Simulation summary

formula  case  functional  remark  Q_Bader of Pt (ground state) [e]  Bader charge of Pt with the core hole (hole charge included) [e]  adsorbate Bader electron gain in the core-hole state (overstates charge transfer)
clean NiSi(010) surface (indexed in Pnma with b as the shortest axis)  Pt atom (in C2H6Pt; bonded to 2 C, and to 2 Si and 2 Ni of the surface) of reacted Pt(MeCp)Me3 (split into C2H6Pt (on Ni and Si), C6H7 (on Ni and Si) and CH3 (on Si)), surface coverage 0.89 nm⁻²  r2SCAN on r2SCAN+rVV10 geometries  the thin slab distorts; the surface is metastable, as it has a lower form; other products may be lower  -0.64  -0.52  0.86